First-principles data

Calculations on CoSi2 [Fm-3m] (fluorite-type structure, in uniaxial strain normal to (111), lateral lattice held) with r2SCAN meta-GGA (remark: past the first instability in r2SCAN) yield a volumetric strain at a tensile strain of 27% of 27.0 %, a volumetric strain at a tensile strain of 30% of 30.0 %, a volumetric strain at a tensile strain of 33% of 33.0 % and a volumetric strain at a tensile strain of 33.8% of 33.8 %.

Calculations on the reaction Ru(dmbd)(CO)3 → Ru(dmbd)(CO)2* + CO (Ru(dmbd)(CO)3 = tricarbonyl(2,3-dimethylbutadiene)ruthenium) at a full inhibitor layer of acetic acid (bound by AcOH + NH2* → C2H3O2* + NH3; 4.3 per nm²), less one molecule per cell, on amorphous Si3N4 with 4.3 NH2 and 4.3 NH per nm² (1.16 nm² cell, gas at 10 Pa) with transition-state theory on HSE06-D3(BJ)//r2SCAN+rVV10 (remark: not checked against measurements; an unconfirmed saddle; its edge-sharing tetrahedra may be unusually reactive; one patch of a glass that a learned potential made; the slab has a lower form; with estimated vibrations) yield an Arrhenius activation energy Ea with the adsorbed state as initial state, T = 250 °C of 2.16 eV, a common logarithm of the forward reaction rate coefficient (per second, from the adsorbed state) at 250 °C of -6.6, a log10 of the backward rate constant (s⁻¹) at 250 °C of 4.8 and a log10 of the probability of reaction per gas-surface collision at 250 °C of -18.2.